compound  space group  theory  theoretical direct band gap [eV]
In2GaPAs2  Imm2  mTASK  1.079